First-principles data

Task: estimate the r2SCAN+rVV10 with HSE06 band edges result for a film of orthorhombic YAlO<sub>3</sub>(001) on rhombohedral NaN<sub>3</sub>(01-12).
Answer: valence offset (film less substrate) -0.215 eV and conduction offset (film less substrate) 1.91 eV

Q: What does r2SCAN+rVV10 with HSE06 band edges give for a film of orthorhombic BaCu<sub>2</sub>Se<sub>2</sub>(101) on rhombohedral GeSb<sub>2</sub>Te<sub>4</sub>(0001)?
A: The valence offset (film less substrate) is -0.121 eV and the conduction offset (film less substrate) is 1.34 eV.